Simulation summary

With DFT-r2SCAN, we obtain for a Ga atom (bonded to 5 O; 3.91 Å from the defect) at an O vacancy holding one H (charge +1; as H on metal; the missing O was bonded to 3 Ga; nearest metals Ga at 1.8 Å, Ga at 2.0 Å, Ga at 2.3 Å, Zn at 3.2 Å and Ga at 3.3 Å) in amorphous gallium-zinc oxide (2:1 Ga:Zn) (remark: such values missed their lab check; a learned potential made the glass) a quadrupole coupling C_Q of ⁷¹Ga of -17.9 MHz and a field-gradient asymmetry η of 0.53.
Calculations on the reaction Hf(NMe2)4 → C8H23HfN4* + H* (by C-H scission; Hf(NMe2)4 = tetrakis(dimethylamido)hafnium) at a full inhibitor layer of diethyl sulfide (bound by Et2S → C2H5S* + C2H5*; 2.5 per nm²) on clean Ru(0001) (1.57 nm² cell, gas at 10 Pa) with transition-state theory on optB88-vdW//r²SCAN+rVV10 (remark: not checked against measurements; assumes that the H is carried off; the inhibitors move aside, over an unknown barrier; with estimated vibrations) yield a log10 of the net rate per site in s⁻¹, ignoring competing reactions (150 °C) of -8.0, a log10 of the net rate per site in s⁻¹, ignoring competing reactions (250 °C) of -7.7 and a log10 of the net rate per site in s⁻¹, ignoring competing reactions (350 °C) of -7.5.
With RPBE//rev-vdW-DF2, we obtain for CC(O)CHCO adsorbed on the Mo(111) surface (remark: the same calculation in rev-vdW-DF2 missed its lab check) a formation energy (against CH4(g), H2O(g) and H2(g)) of 5.05 eV.
Calculations on a Ga atom (bonded to 4 O; 3.48 Å from the defect) at an O vacancy (charge +2; the missing O was bonded to 1 In and 2 Ga; nearest metals Ga at 2.3 Å, Ga at 2.4 Å, In at 2.4 Å, Ga at 3.1 Å and Ga at 3.1 Å) in amorphous In-Ga oxide (In:Ga = 2:1) with LAK on r²SCAN geometries (remark: such values missed their lab check; a learned potential made the glass; the structure isn't a minimum in HSE06; includes a lasting rearrangement of the glass) yield a quadrupole coupling C_Q of ⁷¹Ga of 18.5 MHz.
Calculations on a random atom in In-Ga-Zn oxide (amorphous, 2:1:2 metal atomic ratio) (defect-free) with r²SCAN ΔSCF (remark: not checked against measurements; a learned potential made the glass) yield a core-level Ga 2p binding-energy shift (relative to its element's mean in the defect-free film, mean over 8 sites) of -0.05 eV, a core-level Ga 2p binding-energy shift (relative to its element's mean in the defect-free film, lowest of 8 sites) of -0.27 eV, a core-level Ga 2p binding-energy shift (relative to its element's mean in the defect-free film, highest of 8 sites) of 0.28 eV, a scatter (1σ) of the core-level Ga 2p binding-energy shift (over 8 sites) of 0.18 eV, a core-level In 3d binding-energy shift (relative to its element's mean in the defect-free film, mean over 8 sites) of -0.05 eV and a core-level In 3d binding-energy shift (relative to its element's mean in the defect-free film, lowest of 8 sites) of -0.40 eV.
Calculations on the aqueous [Ga(OH)4]⁻ ion (tetrahedral, singlet) with ωB97M-V/SMD//B3LYP-D4 with no outer waters yield a Wiberg bond order from Ga to hydroxide of 0.64.
Calculations on the etch step HBr(g) → Br (on 1 Ga) + H (on 1 OH) (HBr splitting its H-Br bond, starting over Ga and O) on hydroxylated β-Ga2O3(010), with 5.8 terminal OH and 5.8 bridging OH per nm² (1.37 nm² cell) with HSE06-D3(BJ)//r²SCAN+rVV10 yield a theoretical gap of the thin slab with its surface states (before the step) of 4.62 eV, a highest occupied level of the slab (before the step, relative to vacuum) of -7.80 eV, a lowest unoccupied level of the slab (before the step, relative to vacuum) of -3.18 eV and a theoretical gap of the thin slab with its surface states (with the products adsorbed) of 3.70 eV.
With r²SCAN+rVV10, we obtain for a Ge atom (bonded to 4 N) of gaseous tetrakis(dimethylamino)germane (Ge(NMe2)4) (isolated molecule) a shortest bond length Ge-N of 1.83 Å and a longest bond length Ge-N of 1.84 Å.